First-principles data

orthorhombic Sm<sub>3</sub>NbO<sub>7</sub> (space group Ama2); r²SCAN; density: 7.04 g cm⁻³; energy above the lowest-energy combination of other phases: -7 meV atom⁻¹
Li2HgGeO4 (space group I-42m, no. 121); GGA-PBEsol; density: 6.18 g cm⁻³
cubic La<sub>2</sub>ScMg (space group Fm-3m); GGA-PBEsol; density: 4.90 g cm⁻³; D(E<sub>F</sub>): 1.16 per eV per atom
trigonal Hf<sub>2</sub>In<sub>3</sub>CCl<sub>2</sub> (space group P-3m1); r²SCAN+rVV10; density: 7.58 g cm⁻³; energy above the lowest-energy combination of other phases: 30 meV atom⁻¹; E<sub>coh</sub> per atom: 5.01 eV atom⁻¹; D(E<sub>F</sub>): 0.27 per eV per atom
HfZr3Sb2 (space group P-4m2); r²SCAN; density: 8.57 g cm⁻³; E<sub>coh</sub> per atom: 5.44 eV atom⁻¹; D(E<sub>F</sub>): 0.593 per eV per atom
ReO3 (space group Cmcm); r²SCAN; density: 7.75 g cm⁻³; energy above the lowest-energy combination of other phases: 192 meV atom⁻¹; D(E<sub>F</sub>): 0.25 per eV per atom [lab value: ReO3 (Pm-3m): density 7.43 g/cm³]
hexagonal Nd<sub>3</sub>CuSnS<sub>7</sub> (space group P6<sub>3</sub>); GGA-PBEsol; density: 5.35 g cm⁻³ [lab value: density 5.267 g/cm³ (hexagonal, calculated from X-ray cell)]
orthorhombic gold monochloride (space group Cmme); r²SCAN+rVV10; density: 7.91 g cm⁻³; energy above the lowest-energy combination of other phases: 23 meV atom⁻¹; E<sub>coh</sub> per atom: 2.86 eV atom⁻¹ [lab value: AuCl (I41/amd): density 7.6 g/cm³, cohesive energy 526 kJ/mol, or 2.73 eV per atom (heats of formation)]
cubic Sr<sub>3</sub>InN (space group Pm-3m); r²SCAN; density: 4.41 g cm⁻³; energy above the lowest-energy combination of other phases: 63 meV atom⁻¹; E<sub>coh</sub> per atom: 3.11 eV atom⁻¹; D(E<sub>F</sub>): 0.95 per eV per atom
beta-zirconium (space group Im-3m); r²SCAN; density: 6.61 g cm⁻³; E<sub>coh</sub> per atom: 5.56 eV atom⁻¹; D(E<sub>F</sub>): 1.69 per eV per atom [lab value: density 6.45 g/cm³ (β, high-temperature phase, first solid formed on freezing); Zr (hcp, P63/mmc): cohesive energy 146 kcal/mol, or 6.33 eV per atom (heat of sublimation)]
hexagonal NiCuSn<sub>2</sub> (space group P6<sub>3</sub>/mmc); r²SCAN; density: 8.14 g cm⁻³; energy above the lowest-energy combination of other phases: 20 meV atom⁻¹; E<sub>coh</sub> per atom: 3.86 eV atom⁻¹; D(E<sub>F</sub>): 0.31 per eV per atom
triclinic LiSb<sub>5</sub>S<sub>8</sub> (space group P-1); r²SCAN+rVV10; density: 4.27 g cm⁻³; energy above the lowest-energy combination of other phases: 0 meV atom⁻¹; E<sub>coh</sub> per atom: 3.33 eV atom⁻¹
orthorhombic cesium strontium chloride (space group Cmcm); r²SCAN+rVV10; density: 3.27 g cm⁻³; energy above the lowest-energy combination of other phases: 24 meV atom⁻¹; E<sub>coh</sub> per atom: 4.02 eV atom⁻¹
tetragonal InGaS<sub>2</sub> (space group I4/mcm); rev-vdW-DF2; density: 4.48 g cm⁻³
KMgRhF6 (space group F-43m); rev-vdW-DF2; density: 3.67 g cm⁻³; energy above the lowest-energy combination of other phases: 39 meV atom⁻¹
tetragonal LiMgTcSi (space group P4/nmm); r²SCAN; density: 4.54 g cm⁻³; E<sub>coh</sub> per atom: 3.76 eV atom⁻¹; D(E<sub>F</sub>): 0.356 per eV per atom
1T-LiTiS2 (space group P-3m1); GGA-PBE; density: 3.10 g cm⁻³; energy above the lowest-energy combination of other phases: -22 meV atom⁻¹; E<sub>coh</sub> per atom: 4.70 eV atom⁻¹; D(E<sub>F</sub>): 0.55 per eV per atom
cubic Li<sub>8</sub>BaPd (space group Fm-3m); r²SCAN; density: 1.95 g cm⁻³; energy above the lowest-energy combination of other phases: 58 meV atom⁻¹; E<sub>coh</sub> per atom: 1.94 eV atom⁻¹; D(E<sub>F</sub>): 0.46 per eV per atom
Sr2Cu2Cl (space group P-6m2); r²SCAN; density: 4.32 g cm⁻³; energy above the lowest-energy combination of other phases: 21 meV atom⁻¹; E<sub>coh</sub> per atom: 3.42 eV atom⁻¹; D(E<sub>F</sub>): 0.43 per eV per atom
Sr(OH)2 (space group P-3m1); r²SCAN+rVV10; density: 3.25 g cm⁻³; energy above the lowest-energy combination of other phases: 23 meV atom⁻¹; E<sub>coh</sub> per atom: 4.44 eV atom⁻¹
NiZrTe (space group F-43m); GGA-PBEsol; density: 8.06 g cm⁻³; D(E<sub>F</sub>): 0.86 per eV per atom
tetragonal CaIrIn<sub>5</sub> (space group P4/mmm); GGA-PBE; density: 7.93 g cm⁻³; energy above the lowest-energy combination of other phases: -10 meV atom⁻¹; E<sub>coh</sub> per atom: 3.27 eV atom⁻¹; D(E<sub>F</sub>): 0.34 per eV per atom
Y3Zn11 (space group Immm); r²SCAN+rVV10; density: 6.80 g cm⁻³; energy above the lowest-energy combination of other phases: 0 meV atom⁻¹; E<sub>coh</sub> per atom: 2.64 eV atom⁻¹; D(E<sub>F</sub>): 0.40 per eV per atom
tetragonal Na<sub>5</sub>LuW<sub>4</sub>O<sub>16</sub> (space group I4<sub>1</sub>/a); r²SCAN; density: 5.87 g cm⁻³; energy above the lowest-energy combination of other phases: 0 meV atom⁻¹; E<sub>coh</sub> per atom: 5.86 eV atom⁻¹
trigonal LaBeO(BO<sub>3</sub>) (space group P3); r²SCAN; density: 4.87 g cm⁻³; energy above the lowest-energy combination of other phases: 169 meV atom⁻¹; E<sub>coh</sub> per atom: 6.68 eV atom⁻¹
tetragonal KSrHg<sub>2</sub> (space group P4/mmm); r²SCAN; density: 6.45 g cm⁻³; energy above the lowest-energy combination of other phases: 67 meV atom⁻¹; E<sub>coh</sub> per atom: 1.25 eV atom⁻¹; D(E<sub>F</sub>): 0.93 per eV per atom
trigonal Sr<sub>6</sub>N<sub>3</sub>Br<sub>2</sub>F (space group P-3m1); r²SCAN; density: 4.58 g cm⁻³; energy above the lowest-energy combination of other phases: 6 meV atom⁻¹; E<sub>coh</sub> per atom: 4.09 eV atom⁻¹
hexagonal Hf<sub>3</sub>Zr<sub>3</sub>RhIn<sub>2</sub> (space group P-62m); r²SCAN; density: 9.71 g cm⁻³; energy above the lowest-energy combination of other phases: 13 meV atom⁻¹; E<sub>coh</sub> per atom: 5.57 eV atom⁻¹; D(E<sub>F</sub>): 1.14 per eV per atom
triclinic silver ditungstate (space group P-1); r²SCAN; density: 7.78 g cm⁻³; energy above the lowest-energy combination of other phases: 17 meV atom⁻¹; E<sub>coh</sub> per atom: 5.51 eV atom⁻¹
InTiTaN4 (space group Ima2); r²SCAN; density: 7.73 g cm⁻³; energy above the lowest-energy combination of other phases: 18 meV atom⁻¹; E<sub>coh</sub> per atom: 5.94 eV atom⁻¹
tetragonal LiZn<sub>2</sub>AlTe<sub>4</sub> (space group I-4); r²SCAN; density: 4.82 g cm⁻³; E<sub>coh</sub> per atom: 2.85 eV atom⁻¹
tetragonal CaPbBi<sub>2</sub> (space group P4/mmm); r²SCAN+rVV10; density: 9.18 g cm⁻³; energy above the lowest-energy combination of other phases: 44 meV atom⁻¹; E<sub>coh</sub> per atom: 3.03 eV atom⁻¹; D(E<sub>F</sub>): 0.56 per eV per atom